Computed values

At the r2SCAN on HSE06 geometries level, a vacancy of Ge next to a vacancy of Ge in diamond-cubic Ge in Fd-3m (at the measured lattice, charge -3, spin 1/2, about C1 symmetry, nucleus: Ge with 3 Ge at 2.49 to 2.52 Å, with the most spin) (remark: probably depends on the cell's size; sensitive to the k-mesh; rough, as it's sensitive to the k-mesh; the isotropic part lacks core polarization) shows a ⁷³Ge Fermi contact hyperfine interaction of -178 MHz and a ⁷³Ge anisotropic hf coupling A$_{aniso}$ (A∥ = A$_{iso}$ + 2A_aniso) of -6.13 MHz.

At the HSE06 level, a vacancy of Si next to interstitial H in zinc-blende SiGe in F-43m (an ordered alloy, charge -1, spin 1, about C3v symmetry, nucleus: Ge with 4 Si at 2.40 to 2.42 Å, 4.09 Å from the atom with the most spin, mean of 6 alike) (remark: the isotropic part lacks core polarization) shows a ⁷³Ge Fermi contact hyperfine interaction of -4.79 MHz and a ⁷³Ge anisotropic hf coupling A$_{aniso}$ (A∥ = A$_{iso}$ + 2A_aniso) of -0.95 MHz.

At the HSE06 level, a complex of an O monovacancy and H in an interstitial position in hexagonal germanium(IV) oxide (charge 0, spin 1/2, about C1 symmetry, nucleus: Ge with 3 O at 1.78 to 2.17 Å, 2.78 Å from the atom with the most spin) (remark: this charge is never the stable one; the isotropic part lacks core polarization) shows a ⁷³Ge Fermi contact hyperfine interaction of -623 MHz and a ⁷³Ge anisotropic hf coupling A$_{aniso}$ (A∥ = A$_{iso}$ + 2A_aniso) of -2.81 MHz.